{"compound": "Au₄SSe", "space_group": "Amm2", "method": "DFT (PBEsol)", "remark": "doubtful: the gap is so narrow that the bands may be crossed or inverted", "calculated band gap [eV]": 0.08}